DFT results

Compound & Space group & System & Method & Result \\
\hline
Ti2Zr4B3C & C2, No. 5 & on the lattice of Hf2Zr4B3C & PET-OMAD-S (machine-learned potential) & lowest optical phonon frequency at Γ (imaginary shown as negative) 147.8 cm-1 \\
Cd4S3Te & R3m & - & r2SCAN & lowest optical phonon frequency at Γ (imaginary shown as negative) 24.75 cm-1 \\
Cs3K2AuSb2 & R-3m, No. 166 & - & r2SCAN+D3(BJ) & lowest optical phonon frequency at Γ (imaginary shown as negative) 36.78 cm-1; average high-frequency dielectric constant 6.272; n∞ (orientational average) 2.504 \\
MnCo2Pb3 & Cmmm, No. 65 & - & PBEsol & lowest optical phonon frequency at Γ (imaginary shown as negative) 52.79 cm-1 \\